| Crystal | Symmetry | Case | Functional | Remark | Result |
|---|---|---|---|---|---|
| In_i near the a-HfO2/a-In3GaZn2O8 interface | - | 0.7 Å into the amorphous In3GaZn2O8 from interface 1, bonded to 5 O at charge +3, bonded to 1 Hf + 3 O + 1 Zn at charge +1 | HSE06 | one site in one model; this method missed its lab check | isotropic In-115 hyperfine coupling of the atom with the most spin (charge state +2) 6772.5 MHz |
| Lu-substituted R3m InGaZnO4 (In-site fraction 6.25%, dopant density 7.7×10²⁰ cm⁻³) | - | crystal with Ga and Zn in separate layers, periodic array of neutral dopants, at the undoped r2SCAN lattice, no spin-orbit coupling | r2SCAN | not checked against measurements | shift of the valence band edge on doping (aligned at the host's cores) -0.005 eV; spectral weight kept by the valence band edge 99 %; share of the valence band edge on Lu 0.1 %; shift of the conduction band edge on doping (aligned at the host's cores) 0.067 eV; spectral weight kept by the conduction band edge 99 %; share of the conduction band edge on Lu 0.7 % |
| fluorinated m-HfO2(-111) with 18.3 F/nm² | - | reaction Hf* + 4 F* + 4 CH3OH(g) → Hf vacancy + Hf(OCH3)4(g) + 4 HF(g) at a top Hf atom (originally bonded to 6 F; already out on the surface, 6.3 Å from its lattice site), in a rebuilt form of the surface, 1.31 nm² cell | RPBE//r2SCAN+rVV10 | r2SCAN+rVV10 missed its lab check on which materials etch; the surface has many rebuilt forms, and lower ones may exist; the surface is metastable, as it has a lower form | overall reaction energy per atom removed 3.01 eV |
| cyclo[C(CH2CH3)(SiH3)CHCHCHCH]* + * → cyclo[C(CH2CH3)(SiH2)CHCHCHCH]* + H* on CoSi2(110) (Co/Si-terminated) | - | - | RPBE//rev-vdW-DF2 | not checked against measurements | reaction energy (each species adsorbed separately) -0.46 eV |
| amorphous In-Ga-Zn oxide (In:Ga:Zn = 10:1:1) | - | In atom (bonded to 6 O; 3.89 Å from the defect) at an O vacancy holding one H (charge +1; as H on metal; the missing O was bonded to 2 In and 1 Ga; nearest metals Ga at 2.0 Å, In at 2.3 Å, In at 2.7 Å, Zn at 3.7 Å and Ga at 3.8 Å) | r2SCAN | not checked against measurements; a learned potential made the glass; without the cell's charged background, about 0.2 eV higher per unit of positive charge; with the core hole its sign may differ | initial-state In 1s binding-energy shift (relative to its element's mean in the defect-free film) -0.22 eV; initial-state In 1s binding-energy shift (relative to the same atom without the defect) 0.10 eV |
| shorted metal-ferroelectric-metal structure of Pca2_1 Hf0.5Zr0.5O2(001) with W(110) as top and bottom electrodes | - | 8 cation planes thick, ordered alloy, bcc W strained to fit the film, abrupt single-domain model, polarization counted from cubic fluorite, with Sc in place of all the outermost cations and 1/2 O removed for each outermost cation at its top interface, polarized away from the top interface, planes counted from the interface that the polarization points away from | r2SCAN+rVV10 | not checked against measurements | density of states at the Fermi level in cation plane 1 0.056 per eV per cation; density of states at the Fermi level in cation plane 2 0.0030 per eV per cation; density of states at the Fermi level in cation plane 3 0.00027 per eV per cation; density of states at the Fermi level in cation plane 4 2.4e-05 per eV per cation; density of states at the Fermi level in cation plane 5 5.1e-05 per eV per cation; density of states at the Fermi level in cation plane 6 0.00062 per eV per cation |
| amorphous In-Ga-Zn oxide (In:Ga:Zn = 3:2:1) | - | O atom (bonded to 2 In, 1 Ga and 1 Zn; to 1 In, 1 Ga and 1 Zn without the defect; 3.93 Å from the defect) at an O vacancy with one H 2.3 Å away (charge -1; as H on metal; the missing O was bonded to 2 In and 2 Ga; the metals nearest to the vacant site are In at 1.8 Å, Ga at 2.2 Å, In at 2.4 Å, Ga at 2.4 Å and In at 2.8 Å) | HSE06 on r2SCAN geometries | such values missed their lab check; a learned potential made the glass; metals trap two of the electrons, and in HSE06 such forms are almost never as stable as charge +1 | quadrupole coupling C_Q of ¹⁷O -2.59 MHz |
| OH adsorbed on bare tetragonal SrTiO3(001), SrO-ended | - | coverage 0.83 per nm², intact | RPBE-D3//r2SCAN+rVV10 | not checked against measurements; the real surface's reconstruction is left out | adsorption energy (negative if bound) -1.86 eV |
| scandium interstitial in amorphous Si2N2O | - | charge +1, Fermi level at mid-gap, mean over cells' lowest sites | PBEsol on r2SCAN geometries | not checked against measurements; a learned potential made the glass; the guest binds to a flaw of the glass in some cells; the glass settled further in some cells | solution energy (against bulk Sc) -1.96 eV; solution energy (against a free Sc atom) -6.49 eV |
| the aqueous reaction H2O + ZrF3(NH2) → NH3 + ZrF3(OH) | - | undissociated molecules at 1 mol/L in pure water, no explicit solvent | r2SCAN-D4/SMD//B3LYP-D4 | checked against only a few measurements | Gibbs energy of reaction at 25 °C -74.2 kJ/mol |
| aqueous Si–N bond cleavage in SiF3-NHSiH3 (Si3N4 cluster model) by H2O with the assistance of H2SO4 | - | 3 further explicit waters, etchant at 1 mol/L, its parts already together, associative path | ωB97M-V/SMD//B3LYP-D4 | this method missed its lab check; rough, as its top isn't a saddle; ωB97M-V's Si-N barriers are far below those from measured etch rates | Gibbs energy barrier at 25 °C (largest rise from the reactants or any minimum reached first, even off the path) 48.2 kJ/mol |
| Al3Sc | Pm-3m | randomly placed Hf atoms on Sc sites, 2.9 per 100 lattice sites, or 12% of the Sc sites, atoms at rest, averaged over directions | LDA + Kubo-Greenwood on PBEsol geometries | over 15% unsure, as the sampled cells differ; the extrapolation to zero broadening is over 20% unsure | residual resistivity 3.7 μΩ cm; residual resistivity per defect concentration 1.3 μΩ cm per % of sites |
| α-Al2O3(0001) hydroxylated to 15.3 bridging OH per nm² | - | recoil ejection of Al from the surface, kick along the outward normal to the Al atom, which has 6 Al-O bonds to the surface and lies 1.76 Å below the highest atom, 1.37 nm² cell at 0 K, one trajectory after a recoil of 8.111 eV, the departing fragment being the kicked atoms with any ligands that hung on them, less any that have broken away | r2SCAN molecular dynamics | may be off, as the trajectory didn't conserve energy well | greatest force pulling the departing fragment back 7.46 eV/Å; rise of the departing fragment at the greatest force 0.53 Å |
| zinc-blende InP | F-43m | N on P's site next to Si on In's site, charge +1, C3v symmetry, local vibrational mode: the 3rd highest of 6 | RPBE at r2SCAN's lattice | may lie within the host's longitudinal optical band | harmonic wavenumber (64-site cell, one k-point) 354 cm-1 |
| clean m-HfO2(-111) | - | one impact of a neutral 25 eV Ne atom, incident along the normal, on a line that passes 0.80 Å from O 1.2 Å below the top and 1.59 Å from Hf 1.2 Å below the top, slab at 0 K, depths below the host's highest atom, negative above it | r2SCAN molecular dynamics | one trajectory, not a mean | gain in potential energy (at 27.1 fs) 10.09 eV; gain in potential energy (at 35.6 fs) 10.91 eV; gain in potential energy (at 68 fs) 14.16 eV; gain in potential energy (at 100.6 fs) 14.35 eV; gain in potential energy (at 127.2 fs) 15.56 eV; gain in potential energy (at 211.2 fs) 12.63 eV |
| theta-TaN(0001) terminated by Ta | - | ordered monolayer of the phosphonic acid C12H27O3P (R-PO(OH)2 → RPO3H* + ½ H2, R = dodecyl), 4.48 molecules per nm², 1 per cell | rev-vdW-DF2 | not checked against measurements | work function of the uncoated surface 5.32 eV |
| Ir(111)-(2×2) with 0.25 ML of O in fcc sites | - | surface O atom (bonded to 2 Ir, and to C of the adsorbate; 0.4 Å above the adsorbate-free surface's top heavy atom) beside intact adsorbed CpH, coverage 0.98 per nm² | r2SCAN ΔSCF on r2SCAN+rVV10 geometries | its lab check passed, but had no case like this; a bond of the surface opens | core-level O 1s binding energy (from the Fermi level, calibrated to one measured line) 530.41 eV |
| thermal ALD of Ni2Al3 on its own Al-terminated (10-11) surface, Ni(iPr-amd)2 then Al(CH3)3 then H2 | - | doses: 10 Pa for 2 s then 100 Pa for 10 s then 100 Pa for 10 s, with 5 s purges, iPr-amd: N,N'-diisopropylacetamidinate | a mean-field microkinetic model on optB88-vdW//rev-vdW-DF2 (worse than guessing on published processes) | this model missed its lab check; the precursor already loosens a ligand as it lands; the model has no sink for the precursor's carbon, so any that stays limits growth; saturation is unsure, as dense layers rebuild the surface; growth, off the film's composition, with solid AlN favoured; the co-reactant alone keeps depositing its own metal | net Al growth per cycle (400 °C) 3.5 atoms/nm²; net Ni growth per cycle (400 °C) 1.2 atoms/nm² |
| reaction Mo(CH2CHCH2)Cp(CO)2* → Mo(CH2CHCH2)Cp(CO)* + CO* on Mo(321) precovered with 6.6 CO per nm² | - | 1.67 nm² cell | harmonic transition-state theory on optB88-vdW//rev-vdW-DF2 | the same calculation in rev-vdW-DF2 missed its lab check on clean surfaces' barriers; the saddle has no imaginary mode on a rigid slab; any barrier to entering the layer is left out; the saddle is mainly another motion than the bond's breaking; may be too fast, as any rise to the separated fragments isn't counted | log10 of the reaction probability per collision from the gas (300 °C, if the layer doesn't block it) 0.0 |
| pristine tungsten (110) substrate | - | C atom (bonded to H and 2 C, and to W of the surface; C-C 1.47 to 1.49 Å, C-surface W 2.11 Å) of intact adsorbed Mo(C6H6)2, coverage 0.88 per nm² | r2SCAN ΔSCF on r2SCAN+rVV10 geometries | its lab check passed, but had no case like this; partly dissociated, with a bond stretched by over 18% | core-level C 1s binding energy (from the Fermi level, calibrated to one measured line) 283.95 eV |
| W self-diffusion along the coincidence interface of W(001) with TiN(001) | - | matched at 8:9 surface cells, rotated by 45°, TiN strained by -0.2% and -0.2% | PBEsol | the same calculation in r2SCAN missed its lab check; an idealized interface; may depend on the cell's width | migration barrier of the W self-interstitial (along [010]) 2.82 eV; migration barrier of the W self-interstitial (along [-100]) 2.82 eV |
| reaction H2* + Cl* → HCl* + H* on Al/Rh-terminated RhAl(110) precovered with 6.9 Cl per nm² | - | 1.01 nm² cell | harmonic transition-state theory on r2SCAN+rVV10//rev-vdW-DF2 | the same calculation in rev-vdW-DF2 missed its lab check on clean surfaces' barriers; an adsorbed state may be short-lived | log10 of the backward rate constant in s⁻¹ (300 °C, per site at unit coverages) 7.4 |
| reaction Ru(hfac)2(CO)2(g) + 3 O2(g) + 10/3 NH3(g) → Ru(s) + 12 CO(g) + 5/3 N2(g) + 12 HF(g) | - | hfac: hexafluoroacetylacetonate | RPBE//rev-vdW-DF2 | this method missed its lab check, putting depositions too far uphill | electronic reaction energy -5.59 eV; reaction free energy with each gas at 1 bar (200 °C) -20.61 eV; reaction free energy with each gas at 1 bar (300 °C) -23.46 eV; reaction free energy with each gas at 1 bar (400 °C) -26.29 eV |
| the reaction SiH3N(CH3)2* → N(CH3)2* + SiH3* on Co/Si-terminated CoSi(100) precovered with 2.6 acac per nm² | - | 1.56 nm² cell, acac: acetylacetonate | r2SCAN+rVV10//rev-vdW-DF2 | the same calculation in rev-vdW-DF2 missed its lab check on clean surfaces' barriers; the energy of spin polarization is rev-vdW-DF2's; only an estimate, as no saddle converged; the slab's lower magnetic state isn't used | energy of the transition state relative to the gas-phase reactant 1.07 eV |
| amorphous In-Ga-Zn-O (In:Ga:Zn = 1:3:2) | - | Ga atom (with a share of the trapped electrons; neighbours O at 1.87, 1.92 and 1.93 Å; nearest metal Ga at 2.50 Å; 1.6 Å from the defect) at an O vacancy with one H 2.2 Å away (charge -1; as H on metal; the missing O was bonded to 3 Ga; the metals nearest to the vacant site are Ga at 1.6 Å, Ga at 1.6 Å, Ga at 2.5 Å, Ga at 3.2 Å and Ga at 3.3 Å) | LAK on r2SCAN geometries | such values missed their lab check; a learned potential made the glass; metals trap two of the electrons, and in HSE06 such forms are almost never as stable as charge +1 | quadrupole coupling C_Q of ⁷¹Ga -23.0 MHz; field-gradient asymmetry η 0.58 |
| amorphous In-Ga-Zn oxide (In:Ga:Zn = 2:1:1) | - | H atom (neighbours In at 1.77 Å (which has 5 O); nearest O at 2.78 and 2.90 Å) at interstitial H (charge -1; as H on metal; nearest metals In at 1.8 Å, In at 2.7 Å, Zn at 2.8 Å, Zn at 2.9 Å and Zn at 3.5 Å) | LAK on r2SCAN geometries | such values missed their lab check, which had only other elements; a learned potential made the glass; usually not the lowest form at this charge | quadrupole coupling C_Q of ²H 0.059 MHz; field-gradient asymmetry η 0.01 |
| the gas-phase dissociative electron attachment e⁻ + Mo(acac)3 → Mo(acac)2 + acac⁻ | - | acac: acetylacetonato | PBE0-D3(BJ)//ωB97X-D3(BJ) | not checked against measurements | thermochemical threshold energy at 0 K 1.28 eV |
| (010) β-Ga2O3 hydroxylated to 5.8 bridging and 5.8 terminal OH/nm² | - | Si atom (in Cl5Si2; bonded to 2 Cl and Si, and to 2 O of the surface) of the adsorbed product of the step O-H* + Si2Cl6 → O-Si(SiCl3)Cl2* + HCl (SiCl3 = trichlorosilyl), coverage 0.73 per nm² | HSE06 ΔSCF on r2SCAN+rVV10 geometries | its lab check passed, but had no case like this; the product may have lower forms | core-level Si 2p3/2 binding energy (from the vacuum level of the adsorbate-free surface, calibrated to one measured line) 107.49 eV |
| 3C-carborundum | - | vanadium incorporated on the C sublattice, charge +1, 2 unpaired electrons, V relaxed off the site, like an interstitial beside a vacancy, no free-carrier scattering, 1e20 defects/cm³ | r2SCAN + T-matrix and Boltzmann transport | this method missed its lab check on dopants that give free carriers; the defect's scattering is probably a little low; leaves out scattering by the defect's spin or reorientation; may not be converged in the phonon mesh | reduction of the lattice thermal conductivity at 300 K 67 %; added thermal resistivity at 300 K 4.0 m K/kW |
| clean cobalt (0001) surface | - | reaction SiCl4 → SiCl3* + Cl* (dissociative adsorption), 0.84 nm² cell | RPBE//r2SCAN+rVV10 | r2SCAN+rVV10 missed its lab check on barriers; other bonds change too | reverse barrier 1.74 eV |
| amorphous Al2O3 between W(110) electrodes with 6.2 more O per nm² | - | O atom (bonded to 3 Al at 1.82 to 1.88 Å; 2.8 Å from the defect's centre; 3.3 Å into the amorphous Al2O3 from the electrode's outer plane) at interstitial O (1.3 Å outside the electrode's outer plane) in a stack | PBEsol ΔSCF on r2SCAN geometries | atoms' shifts narrowly missed their lab check; one small model of the interface; the stack has a lower, rebuilt form; the oxide's binding energies are probably too high | core-level O 1s binding energy (from the Fermi level, calibrated to one measured line) 531.70 eV |
| a-GaZnO (Ga:Zn = 5:1) | - | O atom (bonded to 3 Ga at 1.87 to 2.11 Å), defect-free, quenched sample 5 | HSE06 on r2SCAN geometries | such values missed their lab check; a learned potential made the glass | quadrupole coupling C_Q of ¹⁷O 3.52 MHz |